The (10-10) face of trigonal In3NiPd (space group P-3m1) (15.4 Å thick) was studied in GGA-PBEsol, where its surface formation energy equals 1.33 J/m^2.

Within HSE, the (010) surface of Ca2Ir2InSn3 (space group Cm) (6.5 Å film) (remark: doubtful: it includes the strain energy of another functional's geometry) is found to have a surface formation energy of 1.18 J/m^2.

Within r²SCAN, the (110) surface of MgIr4 (space group I4/m) (12.9 Å film) is found to have a surface formation energy of 3.18 J/m^2.

Within GGA-PBEsol, the (100) surface of Zr3TiO8 (space group Cmmm) (10.1 Å film) is found to have a surface formation energy of 1.04 J/m^2.

The (10-10) face of rhombohedral PtIrBa6 (space group R-3) (11.0 Å thick) was studied in HSE (remark: doubtful: it includes the strain energy of another functional's geometry), where its surface formation energy equals 0.33 J/m^2.

Within GGA-PBEsol, the (010) face of monoclinic In2AgTe3I (space group Cm) (6.7 Å thick) is found to have a surface formation energy of 0.37 J/m^2.

The (110) face of monoclinic Cu5Ni4Co (space group C2/m) (10.1 Å thick) was studied in PET-OMat-S (machine-learned potential), where its surface formation energy equals 2.13 J/m^2.

Within PET-MAD-S 1.6 (machine-learned potential), the (110) face of orthorhombic GaMg (space group Cmcm) (11.0 Å thick) is found to have a surface formation energy of 0.79 J/m^2.

The (110) face of orthorhombic FeTi3N (space group Cmcm) (8.6 Å thick) was studied in optPBE-vdW (remark: doubtful: it includes the strain energy of another functional's geometry), where its surface formation energy equals 2.40 J/m^2.

The (010) face of monoclinic Ti2Se3 (space group P2_1/m) (8.8 Å thick) was studied in GAM (remark: doubtful: it includes the strain energy of another functional's geometry), where its surface formation energy equals 0.39 J/m^2.

The (010) face of monoclinic CdAg2SiSeTe3 (space group Cm) (8.8 Å thick) was studied in PET-OMat-S+D3(BJ) (machine-learned potential), where its surface formation energy equals 0.48 J/m^2.

Within mBEEF, the (100) face of tetragonal CuAuSrGe2 (space group I-4m2) (10.9 Å thick) (remark: doubtful: it includes the strain energy of another functional's geometry) is found to have a surface formation energy of 0.90 J/m^2.